Computed values

| crystal | symmetry | case | functional | remark | result |
|---|---|---|---|---|---|
| α-quartz SiO₂ | P3₂21, #154 | Na interstitial (Naᵢ), charge 0, spin 1/2, about C1 symmetry, nucleus: O with 2 Si at 1.60 to 1.61 Å, 3.73 Å from the atom with the most spin | HSE | this charge is never the stable one | principal ¹⁷O hyperfine value (smallest in size) -9.98 MHz; principal ¹⁷O hyperfine value (middle in size) -10.0 MHz; principal ¹⁷O hyperfine value (largest in size) -13.0 MHz; core-polarization part of the isotropic ¹⁷O hyperfine coupling 0.43 MHz |
| pseudomorphic Fe film on Ta(110) | - | θ = 2 ML | r2SCAN+rVV10 | - | work function 3.97 eV; shortest distance from the first layer to substrate Ta 2.61 Å; Bader charge per atom of the first layer -0.25 e; magnitude of the top layer's Hirshfeld spin moment per atom 3.16 μB; top layer's d-band centre relative to the Fermi level -1.22 eV |
| interstitial O atom in a stack of amorphous Al₂O₃ between two Mo(110) electrodes, with 6.2 excess O atoms per nm² | - | embedded 3.3 Å in the electrode at interface 1, 8.9×10¹³ cm⁻² | r²SCAN | one site in one model; only its sign was checked against measurements | shift of the electron barrier (positive if the effective work function rises) 0.01 eV |
| bare Co(0001) surface | - | surface Co atom (bonded to 9 Co, and to Mo of the adsorbate; level with the adsorbate-free surface's top heavy atom) beside reacted MoO2Cl2 (split into ClMoO2 (on Co) and Cl (on Co)), surface concentration Γ = 1.19 nm⁻² | RPBE ΔSCF on r2SCAN+rVV10 geometries | its lab check passed, but had no case like this; other products may be lower; about the mean of a spin-split line | core-level Co 2p3/2 binding-energy shift (relative to the substrate's own line) 0.11 eV |
| amorphous mixed oxide of indium, gallium and zinc in the atomic proportions 5:1:3 | - | O atom (bonded to 3 In and 1 Ga; 3.43 Å from the defect) at an O vacancy (charge 0; the missing O was bonded to 2 In, 1 Ga and 1 Zn; nearest metals Ga at 1.7 Å, Zn at 1.7 Å, In at 2.5 Å, In at 3.0 Å and Ga at 3.5 Å) | HSE06 on r2SCAN geometries | such values missed their lab check; a learned potential made the glass | quadrupole coupling C_Q of ¹⁷O 2.43 MHz |
| Si(NH₂)F₂-N(SiH₃)₂ cluster model of silicon nitride at the third transition state of Si–N cleavage by HF₂⁻(aq) | - | 3 further explicit waters, etchant at 1 mol/L, associative path; at this point: Si-O forms | ωB97M-V/SMD//B3LYP-D4 | - | Si-N Wiberg bond order (bond to the leaving group) 0.70; intrinsic atomic orbital charge on the central Si 1.94 e; intrinsic atomic orbital charge on the leaving N -1.34 e; Si-O Wiberg bond order (forming bond) 0.06 |
| gas-phase reaction SiCl(CH3)3 + Si(OH)(NH2)3 → Si(CH3)3(OSi(NH2)3) + HCl | - | second reactant: a molecular model of a silanol on nitride; surface modeled: silicon nitride | ωB97X-D3(BJ) | - | activation entropy at 298 K and 1 bar (from separated reactants, singlet path) -185.9 J/(mol K); zero-point contribution to the activation enthalpy (from separated reactants, singlet path) 5.3 kJ/mol |
| body-centered cubic W | - | Mg on a lattice site (MgW) | GGA-PBEsol | this method missed its lab check | isotropic principal value of the elastic dipole (positive if it expands the crystal) 0.7 eV |
| 4H-SiC | - | Si-on-C antisite defect adjacent to a C self-interstitial (Si_C–Cᵢ), 4H polytype, charge 0, C1 symmetry, local vibrational mode: the highest of 3, mainly a stretch of C-C | r²SCAN | - | share of the mode's kinetic energy (on the defect's C) 0.62; share of the mode's kinetic energy (on a C 1.48 Å from the defect's C) 0.32; share of the mode's kinetic energy (on a Si 1.82 Å from the defect's C) 0.03; angle of the motion from the c axis (for the defect's C) 86 degrees |
| cubic diamond (C) | - | F interstitial (Fᵢ), in the energetically most favorable arrangement on its migration route | HSE | depends on the cell's size; a rival form or path lies close; the same calculation in r2SCAN missed its lab check | lowest principal value of the elastic dipole (positive if it expands the crystal) (charge -1, Fermi level at the valence band top) 10.1 eV; middle principal value of the elastic dipole (positive if it expands the crystal) (charge -1, Fermi level at the valence band top) 27.7 eV; highest principal value of the elastic dipole (positive if it expands the crystal) (charge -1, Fermi level at the valence band top) 74.9 eV |
| gaseous AsCl2(NCO) | - | name: dichloro(isocyanato)arsine | CCSD(T)//ωB97X-D3(BJ) | not checked against measurements | vertical ionization energy 11.03 eV; adiabatic ionization energy 10.23 eV; vertical electron affinity 0.06 eV; adiabatic electron affinity 1.82 eV; anion vertical detachment energy 3.80 eV |
| monoclinic HfO2 | P21/c | C on O's site next to interstitial H, charge +1, on the O site with 3 Hf at 2.04 to 2.14 Å, atom: C with 1 H at 1.09 Å, 1 O at 1.53 Å and 3 Hf at 2.18 to 2.84 Å, part of the defect | PBEsol ΔSCF on r2SCAN geometries | such values missed their lab check | core-level C 1s binding-energy shift (relative to interstitial C at charge +4) -8.08 eV |
| monoclinic (P21/c) Hf0.5Zr0.5O2 with Si on 6.25% of the cation sites | - | clamped to the polar phase's (111) plane at +1% biaxial strain, in its own lowest orientation, one quasi-random Hf15Zr15Si2O64 cell | r2SCAN+rVV10 | not checked against measurements; the monoclinic phase is strongly distorted | mean static permittivity (at fixed strain) 27.0; static permittivity normal to the film (at fixed strain, with its long axis at about 55° to the film's normal, its twofold axis at about 55° to the film's normal and the normal within its acute angle) 22.8; mean optical permittivity 4.64; lowest principal static permittivity (at fixed strain) 17.8; middle principal static permittivity (at fixed strain) 25.7; highest principal static permittivity (at fixed strain) 37.4 |
| pseudomorphic Os film on Fe(110) | - | 1 ML | r2SCAN+rVV10 | - | work function 5.52 eV; shortest distance from the first layer to substrate Fe 2.57 Å; Bader charge per atom of the first layer -0.26 e; magnitude of the top layer's Hirshfeld spin moment per atom 0.29 μB; top layer's d-band centre relative to the Fermi level -2.06 eV |
| gas-phase reaction [Li(OH)]2 → 2 Li(OH) | - | - | a collision-limit estimate on r2SCAN-D4//PBE0-D3(BJ) | not checked against measurements | log10 of an upper bound on the high-pressure rate constant in s⁻¹ (200 °C) -11.1; log10 of an upper bound on the high-pressure rate constant in s⁻¹ (300 °C) -6.2; log10 of an upper bound on the high-pressure rate constant in s⁻¹ (400 °C) -2.8 |
| elementary step SiClN(CH₃)₂* + * → N(CH₃)₂* + SiCl* on Si-terminated NbSi₂(101̄2) | - | - | RPBE//rev-vdW-DF2 | not checked against measurements | reaction energy (each species adsorbed separately) -0.40 eV |
| interstitial N at the coincidence interface of tetragonal WSi2(110) with Ti-terminated TiN(111) | - | one solute atom per 0.71 nm², matched at 4:9 surface cells, rotated by 0.2°, TiN strained by 1.2% and 0.4% | r²SCAN | not checked against measurements; an idealized interface, with no sites tried inside the TiN; the conductor would break within itself first | free-surface segregation energy from an interstitial site in bulk WSi2 (negative if bound) (solute on the WSi2 fracture surface) -4.75 eV |
| GaN(0001) with H₂O on one quarter of the topmost Ga atoms and OH on all the others | - | band of the torsion of OH bonded to Ga (the 4th highest in wavenumber of 4 such; one mode per cell), in-plane cell area of 1.0 nm² | r2SCAN+rVV10 | not checked against measurements; the slab has an unscreened polarization field | infrared intensity (per cell, field normal to the surface) 1.2 km/mol |
| cubic CoSi₂ | Fm3̄m, #225 | tin impurity atoms dissolved, rich conditions defined by equilibrium with the elemental solids or by vacancy formation energies falling to zero, other intermetallic or compound phases disregarded | PBEsol on r2SCAN geometries | the same calculation in r2SCAN missed its lab check; this route is in doubt | equilibrium activation energy of diffusion by Si vacancies, from its most stable site (Co-rich) 2.73 eV; equilibrium activation energy of diffusion by Si vacancies, from its most stable site (Si-rich) 3.60 eV |
| pristine Cu(111) | - | reaction Mo(NtBu)2(NMe2)2 → Mo(NtBu)2(NMe2)* + NMe2* (Mo(NtBu)2(NMe2)2 = bis(tert-butylimido)bis(dimethylamido)molybdenum), A = 1.48 nm² per cell | optB88-vdW//r2SCAN+rVV10 | r2SCAN+rVV10 missed its lab check on barriers | activation barrier (from the adsorbed state) 0.78 eV; transition-state energy (relative to the separated reactants) -0.65 eV |
| an O vacancy near the interface of amorphous Al2O3 on ZnO(11-20) | - | 3.8 Å into the ZnO from interface 1, total charge +1, reaction: H in the O vacancy → the vacancy + H on a nearby anion | HISS | one path at one site in one model; not checked against measurements | forward barrier 2.32 eV |
| amorphous TiO2 with 4.1 OH per nm² | - | reaction O-[C4H12NSi]* + MoO2Cl2 → O-MoOCl2(O[C4H12NSi])* at a full inhibitor layer of bis(dimethylamino)dimethylsilane (bound by SiMe2(NMe2)2 + H* → SiC4H12N* + C2H7N; 2.0 per nm²), less one molecule per cell,, 1.46 nm² cell | r2SCAN+rVV10 | not checked against measurements; one patch of a glass that a learned potential made | transition-state energy (relative to the separated reactants) -0.20 eV; activation barrier (from the adsorbed state) 0.87 eV; reaction energy (from the separated reactants to the adsorbed products) -1.26 eV |
| gas-phase reaction SiI3OCH(CH3)2 → CH3CHCH2 + SiI3OH | - | - | r2SCAN+rVV10//PBE0-D3(BJ) | not checked against measurements | reaction enthalpy at 298 K 78.1 kJ/mol |
| bare Ir(111) surface | - | Al atom (bonded to 2 Cl and C, and to 3 Ir of the surface) of intact adsorbed AlMeCl2, surface concentration Γ = 0.98 nm⁻² | r2SCAN on r2SCAN+rVV10 geometries | - | Bader charge of Al (ground state) 2.28 e; Bader charge of Al (with the core hole, counting its charge) 1.86 e; adsorbate's gain of Bader electrons with the core hole (which overstates the charge transfer) 1.19 |
| interstitial H in a stack of amorphous HfO₂ sandwiched between TaN(001) electrodes | - | embedded 3.2 Å in the electrode at interface 1, 8.0×10¹³ cm⁻² | GGA-PBEsol | one site in one model; includes a wider rearrangement of the stack; not checked against measurements | formation energy at the electrode's Fermi level (against H2 molecules) 1.35 eV |
| polar orthorhombic (Pca21) ZrO₂ with Ba on 3.12% of the cation sites and compensating vacancies on 1.56% of the O sites | - | on a (111) polar-phase template at -2% epitaxial strain, in its own energetically favored orientation, one Zr₃₁BaO₆₃ quasirandom configuration | r2SCAN+rVV10 | - | effective coordination number of Ba 6.9; mean bond length of Ba 2.585 Å; effective coordination number of Zr 6.6; mean bond length of Zr 2.130 Å; effective coordination number of O 3.3; mean bond length of O 2.130 Å |
| Ti(N(CH3)2) adsorbed on Si-terminated C49-TiSi2(021) (axes a < c < b) | - | - | r2SCAN+rVV10//rev-vdW-DF2 | the same calculation in rev-vdW-DF2 missed its lab check | formation energy (against Ti(s), CH4(g), NH3(g) and H2(g)) 0.02 eV |
| CH₃ at an sulfur site in freestanding monolayer 2H-MoS₂ | - | - | HSE | the same atoms are lower as another defect; the spin is unsure; such sites, shapes and spins missed their lab check | net spin moment (charge -1) 2 μB |
| solid Sn(C8H15N2)2 (C8H15N2 has SMILES CC(C)(C)N=C1CCC[N-]1) | - | molecular crystal in the P21/c structure, primitive cell of 4 formula units | r2SCAN-D4//rev-vdW-DF2 | the same calculation in rev-vdW-DF2 missed its lab check on differences between like compounds | static sublimation energy (no vibrations) 112.6 kJ/mol; sublimation enthalpy at 298 K (estimated as the static energy minus 2RT) 107.7 kJ/mol; D4 dispersion part of the static sublimation energy 80.0 kJ/mol |
| orthorhombic NiSi | Pnma, #62 | randomly distributed Ni_Si substitutional defects, 12.0 defects per 100 lattice sites, i.e. 24% of the Si sublattice | GGA-PBEsol | the lattice partly rebuilt itself on relaxing; a cell changed shape, which a film might not allow | typical distance from Si to the nearest Si 2.57 Å; typical distance from Si to the nearest Ni 2.28 Å; typical distance from Ni to the nearest Ni 2.46 Å |
| a-InGaZnO₄ (cooling rate 3 K/ps) | - | H atom (neighbours Ga at 1.72 Å (which has 5 O), Zn at 1.78 Å (4 O); nearest O at 2.40 and 2.54 Å) at interstitial H (charge -1; as H on metal; nearest metals Ga at 1.7 Å, Zn at 1.8 Å, Ga at 2.5 Å, In at 2.9 Å and In at 3.2 Å) | LAK on r2SCAN geometries | such values missed their lab check, which had only other elements; a learned potential made the glass; usually not the lowest form at this charge | quadrupole coupling C_Q of ²H 0.072 MHz; field-gradient asymmetry η 0.11 |
| gas-phase dissociation MnCp(OH) → Mn(OH) + Cp | - | - | r2SCAN-D4//ωB97X-D3(BJ) | not checked against measurements | bond dissociation energy at 0 K 3.09 eV |